DFT results

Crystal	Symmetry	Functional	Remark	Result
LaSH	P-6m2	GGA-PBEsol	-	single-crystal elastic constant C13 36.80 GPa; single-crystal elastic constant C33 168.3 GPa; single-crystal elastic constant C44 47.49 GPa; Poisson's ratio (Voigt–Reuss–Hill average) 0.240; longitudinal acoustic velocity (polycrystalline average) 5.431 km s⁻¹; v_t (polycrystal) 3.176 km s⁻¹
Ca₂AuB	R3m	GGA-PBEsol	-	single-crystal elastic constant C13 18.57 GPa; single-crystal elastic constant C33 45.30 GPa; single-crystal elastic constant C44 6.33 GPa; ħω_p (directional average) 3.991 eV; ħω_p,ab 4.585 eV; intraband plasma frequency ω_p (E ∥ c) 2.399 eV
ordered Ba₀.₅Ca₀.₅O	P6₃/mmc	LDA	-	single-crystal elastic constant C13 62.80 GPa; single-crystal elastic constant C33 212.0 GPa; single-crystal elastic constant C44 60.22 GPa; Poisson's ratio (Voigt–Reuss–Hill average) 0.271; longitudinal acoustic velocity (polycrystalline average) 5.859 km s⁻¹; v_t (polycrystal) 3.284 km s⁻¹
ordered ZnIn₀.₅Al₁.₅O₄	R3̄m	GGA-PBEsol	-	single-crystal elastic constant C13 104.8 GPa; single-crystal elastic constant C33 371.8 GPa; single-crystal elastic constant C44 78.18 GPa; Poisson's ratio (Voigt–Reuss–Hill average) 0.285; longitudinal acoustic velocity (polycrystalline average) 7.573 km s⁻¹; v_t (polycrystal) 4.152 km s⁻¹
CdYAsSe	R3m	GGA-PBEsol	-	single-crystal elastic constant C13 40.94 GPa; single-crystal elastic constant C33 77.03 GPa; single-crystal elastic constant C44 4.67 GPa; Poisson's ratio (Voigt–Reuss–Hill average) 0.423; longitudinal acoustic velocity (polycrystalline average) 3.492 km s⁻¹; v_t (polycrystal) 1.275 km s⁻¹
ordered ZrRhAs₀.₅P₀.₅	P4̄m2	GGA-PBEsol	-	single-crystal elastic constant C13 136.8 GPa; single-crystal elastic constant C33 233.7 GPa; single-crystal elastic constant C44 74.42 GPa; Poisson's ratio (Voigt–Reuss–Hill average) 0.335; longitudinal acoustic velocity (polycrystalline average) 5.731 km s⁻¹; v_t (polycrystal) 2.856 km s⁻¹
BaPtTeO₆	P312	GGA-PBEsol	-	single-crystal elastic constant C13 59.79 GPa; single-crystal elastic constant C33 117.7 GPa; single-crystal elastic constant C44 36.12 GPa; Poisson's ratio (Voigt–Reuss–Hill average) 0.327; longitudinal acoustic velocity (polycrystalline average) 4.788 km s⁻¹; v_t (polycrystal) 2.427 km s⁻¹
LiInS₂	P4̄m2	GGA-PBEsol	-	single-crystal elastic constant C13 32.84 GPa; single-crystal elastic constant C33 48.61 GPa; single-crystal elastic constant C44 20.96 GPa; Poisson's ratio (Voigt–Reuss–Hill average) 0.324; longitudinal acoustic velocity (polycrystalline average) 4.327 km s⁻¹; v_t (polycrystal) 2.207 km s⁻¹
KRhTe₂	P3̄m1	GGA-PBEsol	-	single-crystal elastic constant C13 26.48 GPa; single-crystal elastic constant C33 60.01 GPa; single-crystal elastic constant C44 22.09 GPa; Poisson's ratio (Voigt–Reuss–Hill average) 0.267; longitudinal acoustic velocity (polycrystalline average) 3.652 km s⁻¹; v_t (polycrystal) 2.059 km s⁻¹
TaNbWRu	P4mm	HSE	-	single-crystal elastic constant C13 154.1 GPa; single-crystal elastic constant C33 475.7 GPa; single-crystal elastic constant C44 88.83 GPa; Poisson's ratio (Voigt–Reuss–Hill average) 0.310; longitudinal acoustic velocity (polycrystalline average) 5.406 km s⁻¹; v_t (polycrystal) 2.835 km s⁻¹
CsCaLaCl₆	P312	LDA	doubtful: it relaxed to a cell whose proportions differ from the given one's by over 8%	single-crystal elastic constant C13 8.93 GPa; single-crystal elastic constant C33 9.64 GPa; single-crystal elastic constant C44 5.97 GPa; Poisson's ratio (Voigt–Reuss–Hill average) 0.337; longitudinal acoustic velocity (polycrystalline average) 2.586 km s⁻¹; v_t (polycrystal) 1.281 km s⁻¹
TaAgAl	I4mm	GGA-PBEsol	-	single-crystal elastic constant C13 125.8 GPa; single-crystal elastic constant C33 173.0 GPa; single-crystal elastic constant C44 86.21 GPa; ħω_p (directional average) 4.152 eV; ħω_p,ab 4.384 eV; intraband plasma frequency ω_p (E ∥ c) 3.646 eV
MgPdZn₂	I4/mmm	HSE	-	single-crystal elastic constant C13 64.47 GPa; single-crystal elastic constant C33 150.4 GPa; single-crystal elastic constant C44 71.21 GPa; Poisson's ratio (Voigt–Reuss–Hill average) 0.321
Hf₂TiGeC₄	P3m1	GGA-PBEsol	-	single-crystal elastic constant C13 129.0 GPa; single-crystal elastic constant C33 205.7 GPa; single-crystal elastic constant C44 40.67 GPa; Poisson's ratio (Voigt–Reuss–Hill average) 0.365; longitudinal acoustic velocity (polycrystalline average) 5.359 km s⁻¹; v_t (polycrystal) 2.471 km s⁻¹
Ti2Pt	I4/mmm	GGA-PBEsol	-	single-crystal elastic constant C13 137.1 GPa; single-crystal elastic constant C33 235.7 GPa; single-crystal elastic constant C44 104.1 GPa; Poisson's ratio (Voigt–Reuss–Hill average) 0.305; longitudinal acoustic velocity (polycrystalline average) 5.215 km s⁻¹; v_t (polycrystal) 2.762 km s⁻¹
LaMnPb	P4/nmm	GGA-PBEsol	not the ground state	single-crystal elastic constant C13 43.60 GPa; single-crystal elastic constant C33 86.96 GPa; single-crystal elastic constant C44 8.19 GPa; largest atomic spin magnetic moment 3.708 μB; Poisson's ratio (Voigt–Reuss–Hill average) 0.355; longitudinal acoustic velocity (polycrystalline average) 3.182 km s⁻¹